Computed values

Mn-Ga compound Mn3Ga4 (space group C2/m, no. 12)
functional: DFT (r2SCAN)
E_form: -0.15 eV per atom